Calculated properties

compound & system & theory & remark & result \\
\hline
ferroelectric Pca2_1 ZrO2(001) film sandwiched between Mo(110) electrodes under short-circuit conditions & 8 cation planes thick, bcc Mo strained to fit the film, abrupt single-domain model, polarization counted from cubic fluorite, with 1/2 O removed and 1/2 F added for each outermost cation at its top interface, at the top electrode & PBEsol on r2SCAN+rVV10 geometries & the same calculation in r2SCAN+rVV10 missed its lab check; includes any change in the interface's bonding & change in the electron barrier on polarization switching (pointing away from the electrode minus toward it) -0.20 eV \\
shorted MIM capacitor with a wurtzite Al0.86Sc0.14N(0001) dielectric and Ni(111) electrodes & 8 cation planes thick, ordered alloy with zigzag chains of the rarer cation, fcc Ni strained to fit the film, abrupt single-domain model & RPBE on r2SCAN+rVV10 geometries & the same calculation in r2SCAN+rVV10 missed its lab check; includes any change in the interface's bonding & change in the electron barrier on polarization switching (pointing away from the electrode minus toward it) -0.26 eV \\
polar orthorhombic Hf0.5Zr0.5O2(001) thin film (space group Pca2_1) with silicon-terminated CoSi2(001) top and bottom electrodes shorted together & 8 cation planes thick, ordered alloy, fluorite-type CoSi2 strained to fit the film, abrupt single-domain model, polarization counted from cubic fluorite, with 1/2 O added for each outermost cation at its top interface, at the top electrode & r2SCAN+rVV10 & this method missed its lab check; the electrode is strained by up to 5.1%; includes any change in the interface's bonding & change in the electron barrier on polarization switching (pointing away from the electrode minus toward it) 1.52 eV; effective screening length 0.145 Å \\
shorted MIM capacitor with a wurtzite Al0.67Sc0.33N(0001) dielectric and Mo(110) electrodes & 8 cation planes thick, ordered alloy with zigzag chains of the rarer cation, at +1% biaxial strain, bcc Mo strained to fit the film, abrupt single-domain model & PBEsol with a finer k-mesh on r2SCAN+rVV10 geometries & the same calculation in r2SCAN+rVV10 missed its lab check; includes any change in the interface's bonding & change in the electron barrier on polarization switching (pointing away from the electrode minus toward it) -0.28 eV \\
a shorted capacitor of tetragonal (P4mm) PbTiO3 (001) between Ru-ended RuAl(001) electrodes & 16 cation planes thick, ending in TiO2 below and PbO above, CsCl-type RuAl strained to fit the film, abrupt single-domain model, at the top electrode & TASK on r2SCAN+rVV10 geometries & the same calculation in r2SCAN+rVV10 missed its lab check; the electrode is strained by up to 8.0%; carriers spilled into the film in r2SCAN+rVV10, so barriers and fields reflect a pinned band edge, not the interface; includes any change in the interface's bonding & change in the electron barrier on polarization switching (pointing away from the electrode minus toward it) -0.22 eV \\
short-circuited capacitor of tetragonal P4mm PbTiO3(001) with Ni-terminated NiAl(001) electrodes & 16 cation planes thick, ending in TiO2 below and PbO above, CsCl-type NiAl strained to fit the film, abrupt single-domain model, at the top electrode & PBEsol on r2SCAN+rVV10 geometries & the same calculation in r2SCAN+rVV10 missed its lab check; carriers spilled into the film in r2SCAN+rVV10, so barriers and fields reflect a pinned band edge, not the interface; includes any change in the interface's bonding & change in the electron barrier on polarization switching (pointing away from the electrode minus toward it) 0.45 eV \\
ferroelectric Pca2_1 Hf0.5Zr0.5O2(001) film sandwiched between Mo(110) electrodes under short-circuit conditions & 8 cation planes thick, ordered alloy, bcc Mo strained to fit the film, abrupt single-domain model, polarization counted from cubic fluorite, with 1/2 H added for each outermost cation at its top interface, at the bottom electrode & PBEsol on r2SCAN+rVV10 geometries & the same calculation in r2SCAN+rVV10 missed its lab check; includes any change in the interface's bonding & change in the electron barrier on polarization switching (pointing away from the electrode minus toward it) 0.12 eV \\
shorted metal-ferroelectric-metal structure of Pca2_1 ZrO2(001) with Ti-terminated TiN(111) as top and bottom electrodes & 8 cation planes thick, rock-salt TiN strained to fit the film, abrupt single-domain model, polarization counted from cubic fluorite, with 1/2 H added for each outermost cation at its top interface, at the top electrode & PBEsol with a finer k-mesh on r2SCAN+rVV10 geometries & the same calculation in r2SCAN+rVV10 missed its lab check; a band edge is near the Fermi level in r2SCAN+rVV10, so carriers may spill into the film; electrons in the film probably pin an interface's barrier; includes any change in the interface's bonding & change in the electron barrier on polarization switching (pointing away from the electrode minus toward it) 0.08 eV \\
ferroelectric Pca2_1 HfO2(001) film sandwiched between Mo(110) electrodes under short-circuit conditions & 8 cation planes thick, bcc Mo strained to fit the film, abrupt single-domain model, polarization counted from cubic fluorite, with 1/2 O removed and 1/2 N added for each outermost cation at its top interface, at the bottom electrode & PBEsol with a finer k-mesh on r2SCAN+rVV10 geometries & the same calculation in r2SCAN+rVV10 missed its lab check; includes any change in the interface's bonding & change in the electron barrier on polarization switching (pointing away from the electrode minus toward it) -0.52 eV \\
ferroelectric Pca2_1 ZrO2(001) film sandwiched between Au(111) electrodes under short-circuit conditions & 8 cation planes thick, fcc Au strained to fit the film, abrupt single-domain model, polarization counted from cubic fluorite & PBEsol on r2SCAN+rVV10 geometries & the same calculation in r2SCAN+rVV10 missed its lab check; an electrode reconstructed; includes any change in the interface's bonding & change in the electron barrier on polarization switching (pointing away from the electrode minus toward it) -0.17 eV \\
ferroelectric Pca2_1 ZrO2(111) film sandwiched between Ru(0001) electrodes under short-circuit conditions & 6 cation planes thick, hcp Ru strained to fit the film, abrupt single-domain model, polarization counted from cubic fluorite, with 1/2 N added for each outermost cation at its top interface, at the bottom electrode & PBEsol with a finer k-mesh on r2SCAN+rVV10 geometries & the same calculation in r2SCAN+rVV10 missed its lab check; includes any change in the interface's bonding & change in the electron barrier on polarization switching (pointing away from the electrode minus toward it) -0.17 eV \\
ferroelectric Pca2_1 Hf0.5Zr0.5O2(001) film sandwiched between W(110) electrodes under short-circuit conditions & 8 cation planes thick, ordered alloy, bcc W strained to fit the film, abrupt single-domain model, polarization counted from cubic fluorite, with Nb in place of all the outermost cations and 1/2 O added for each outermost cation at its top interface, at the top electrode & RPBE on r2SCAN+rVV10 geometries & the same calculation in r2SCAN+rVV10 missed its lab check; includes any change in the interface's bonding & change in the electron barrier on polarization switching (pointing away from the electrode minus toward it) 0.07 eV \\
WZ ZnO(0001) between (0001)-oriented cobalt plates with no voltage across them & 8 cation planes thick, hcp Co strained to fit the film, abrupt single-domain model & PBEsol with a finer k-mesh on r2SCAN+rVV10 geometries & the same calculation in r2SCAN+rVV10 missed its lab check; an electrode reconstructed; carriers spilled into the film in r2SCAN+rVV10, so barriers and fields reflect a pinned band edge, not the interface; includes any change in the interface's bonding & change in the electron barrier on polarization switching (pointing away from the electrode minus toward it) -0.71 eV \\
short-circuited Rh/o-Hf0.5Zr0.5O2/Rh heterostructure (polar Pca2_1 phase, all layers (111)-oriented) & 6 cation planes thick, ordered alloy, fcc Rh strained to fit the film, abrupt single-domain model, polarization counted from cubic fluorite, with 1/2 O added for each outermost cation at its top interface, at the bottom electrode & RPBE on r2SCAN+rVV10 geometries & the same calculation in r2SCAN+rVV10 missed its lab check; includes any change in the interface's bonding & change in the electron barrier on polarization switching (pointing away from the electrode minus toward it) -0.02 eV \\
short-circuited Rh/PbZr0.5Ti0.5O3/Rh heterostructure (tetragonal P4mm film, all layers (001)-oriented) & 16 cation planes thick, ending in (Zr,Ti)O2 below and PbO above, ordered alloy, fcc Rh strained to fit the film, single domain, at the top electrode & TASK on r2SCAN+rVV10 geometries & the same calculation in r2SCAN+rVV10 missed its lab check; the electrode is strained by up to 6.0%; an interface reacted; includes any change in the interface's bonding & change in the electron barrier on polarization switching (pointing away from the electrode minus toward it) -0.06 eV \\
short-circuited capacitor of tetragonal P4mm PbZr0.5Ti0.5O3(001) with VN(001) electrodes & 17 cation planes thick, ending in (Zr,Ti)O2, ordered alloy, rock-salt VN strained to fit the film, abrupt single-domain model & RPBE on r2SCAN+rVV10 geometries & the same calculation in r2SCAN+rVV10 missed its lab check; sensitive to spin; carriers spilled into the film in r2SCAN+rVV10, so barriers and fields reflect a pinned band edge, not the interface; includes any change in the interface's bonding & change in the electron barrier on polarization switching (pointing away from the electrode minus toward it) 0.72 eV \\
shorted MIM capacitor with a wurtzite Al0.67Sc0.33N(0001) dielectric and Pt(111) electrodes & 8 cation planes thick, ordered alloy with zigzag chains of the rarer cation, fcc Pt strained to fit the film, abrupt single-domain model, with Nb in place of the metal of the electrode's first plane at its top interface, at the top electrode & RPBE on r2SCAN+rVV10 geometries & the same calculation in r2SCAN+rVV10 missed its lab check; an electrode reconstructed; includes any change in the interface's bonding & change in the electron barrier on polarization switching (pointing away from the electrode minus toward it) -0.78 eV \\
short-circuited Ni/PbZr0.5Ti0.5O3/Ni heterostructure (tetragonal P4mm film, all layers (001)-oriented) & 17 cation planes thick, ending in (Zr,Ti)O2, ordered alloy, fcc Ni strained to fit the film, abrupt single-domain model & PBEsol on r2SCAN+rVV10 geometries & the same calculation in r2SCAN+rVV10 missed its lab check; carriers spilled into the film in r2SCAN+rVV10, so barriers and fields reflect a pinned band edge, not the interface; includes any change in the interface's bonding & change in the electron barrier on polarization switching (pointing away from the electrode minus toward it) 1.43 eV \\
(0001)-oriented wurtzite-type Al0.75Y0.25N between B-terminated ZrB2(0001) electrodes at zero bias & 8 cation planes thick, ordered alloy with zigzag chains of the rarer cation, AlB2-type ZrB2 strained to fit the film, abrupt single-domain model & PBEsol on r2SCAN+rVV10 geometries & the same calculation in r2SCAN+rVV10 missed its lab check; the electrode is strained by up to 5.6%; includes any change in the interface's bonding & change in the electron barrier on polarization switching (pointing away from the electrode minus toward it) -0.96 eV \\
short-circuited capacitor of tetragonal P4mm PbTiO3(001) with Ir-terminated IrAl(001) electrodes & 16 cation planes thick, ending in TiO2 below and PbO above, CsCl-type IrAl strained to fit the film, abrupt single-domain model, at the top electrode & spin-polarized r2SCAN+rVV10 on geometries relaxed without spin & the same calculation in r2SCAN+rVV10 missed its lab check; the electrode is strained by up to 8.3%; carriers spilled into the film in r2SCAN+rVV10, so barriers and fields reflect a pinned band edge, not the interface; includes any change in the interface's bonding & change in the electron barrier on polarization switching (pointing away from the electrode minus toward it) -0.11 eV \\